Ni2NbTe3 in P21/m, (10-1) surface, NSP calculation
functional: r²SCAN+rVV10
surface energy: 0.20 J m-2

AlCuF6 in C2/m, (110) surface
functional: r²SCAN+rVV10
electron affinity χ from a semilocal functional: 9.13 eV
ionisation energy I at the semilocal level: 10.51 eV

BiGaZr3N2 in P21/m
functional: r²SCAN
formation enthalpy: -1.18 eV per atom

GaEu3O in P21/m
functional: r²SCAN
atomic volume: 24.3 Å^3/atom